{"formula": "HfO2", "sg": "Pca21", "case": "hafnium-site strontium (SrHf), charge -1, spin 1/2, about C1 symmetry, nucleus: Hf with 7 O at 2.02 to 2.24 Å, 2.08 Å from the atom with the most spin", "xc": "HSE06 hybrid DFT", "remark": "this charge is never the stable one; the electron may be partly the host's own; the isotropic part lacks core polarization", "A_iso(¹⁷⁷Hf) [MHz]": -25.7, "¹⁷⁷Hf anisotropic hyperfine parameter b (A∥ = a + 2b) [MHz]": -0.82}
{"formula": "the aqueous equilibrium [Rh(NH3)(H2O)5]³⁺ + NH3 ⇌ [Rh(NH3)2(H2O)4]³⁺ + H2O", "xc": "LC-ωPBE-D3(BJ)/SMD//B3LYP-D4 with no outer waters", "remark": "the same calculation in ωB97M-V/SMD missed its lab check; the method's mean absolute error on like measurements is 10.4 log units", "log10 of the stability constant at 25 °C": 15.5}
{"formula": "wurtzite GaN", "case": "nitrogen-site arsenic adjacent to gallium-site manganese (AsN–MnGa), charge 0, spin 2, about C3v symmetry, nucleus: As with 3 Ga at 2.30 Å and 1 Mn at 2.31 Å, part of the defect, 2.31 Å from the atom with the most spin", "xc": "HSE06 hybrid DFT", "remark": "the isotropic part lacks core polarization; in a test radical the isotropic part was over 25% off the all-electron value", "⁷⁵As principal hyperfine coupling constant of smallest magnitude [MHz]": -37.3, "⁷⁵As principal hyperfine coupling constant of intermediate magnitude [MHz]": -37.3, "arsenic-75 hyperfine tensor eigenvalue with the largest absolute value [MHz]": -100}
{"formula": "reaction Ir(MeCp)(chd)* + H* → Ir(chd)* + MeCpH* on Ir(100)", "case": "MeCpH: 1-methylcyclopentadiene, chd: 1,3-cyclohexadiene", "xc": "harmonic transition-state theory on r²SCAN+rVV10//rev-vdW-DF2", "remark": "the same calculation in rev-vdW-DF2 missed its lab check on barriers; the saddle is only one stage's, and another may be higher; the barrier may be far too high, as the path may not begin at the reactant's lowest pose; DFT didn't follow the whole path", "common logarithm of the rate constant of the back reaction in s⁻¹ per site, at 300 °C and unit coverages": -1.2}